DFT results

According to DFT (PBE), Ti2V2Mn2FeCo [P4mm] (remark: doubtful: it includes the strain energy of another functional's geometry) has a mixing enthalpy with respect to P4mm TiVMnFe and P4mm TiVMnCo of 2.439 meV/atom.